HSE06 run on H_i near the SiO2/Si0.75Ge0.25(110) interface, Si0.75Ge0.25 coherently strained to Si, 0.1 Å into the Si0.75Ge0.25 from interface 2, bonded to 1 O at charge +1, bonded to 1 Si at charge -1 (remark: one site in one model; a metastable level; this method missed its lab check) finished: transition level above valence band of Si0.75Ge0.25 (0/-1) = 0.23 eV, transition level below conduction band of Si0.75Ge0.25 (0/-1) = 0.66 eV, transition level above valence band of amorphous SiO2 (0/-1) = 4.10 eV, transition level below conduction band of amorphous SiO2 (0/-1) = 3.37 eV
r2SCAN run on P on Si's site with added H near the interface of HfO2/SiO2 on Si0.75Ge0.25(001) strained to Si, Si0.75Ge0.25 side, 3.1 Å from interface 1, i.e. the upper (001) face of Si0.75Ge0.25 meeting SiO2 (remark: one site in one model; one charge is only metastable; the passivant doesn't stay bonded at the defect; its depth differs with its charge; the same calculation in HSE06 missed its lab check) finished: transition level above valence band of Si0.75Ge0.25 (+2/+1) = -0.09 eV, transition level above valence band of Si0.75Ge0.25 (+1/0) = -0.62 eV
HSE06 run on Si vacancy near the interface of coherently strained Si0.75Ge0.25 on a Si(001) substrate, 2.0 Å into Si from interface 1, 4-fold Si-coordinated site (remark: one site in one model; one charge is only metastable; a nearby site is lower; a lower state of another sort isn't counted; this method missed its lab check) finished: transition level above valence band of Si0.75Ge0.25 (+2/+1) = -0.24 eV, transition level below conduction band of Si0.75Ge0.25 (+2/+1) = 1.15 eV, transition level above valence band of Si (+2/+1) = 0.02 eV, transition level below conduction band of Si (+2/+1) = 1.10 eV, transition level above valence band of Si0.75Ge0.25 (+1/0) = -0.12 eV, transition level below conduction band of Si0.75Ge0.25 (+1/0) = 1.03 eV